At the GLLB-SC level, ZrHf3S8 (space group R-3m) (uniaxial strain ∥ [1-100]: +3.6%, transverse dimensions constant) shows a computed E_g^dir of 2.247 eV.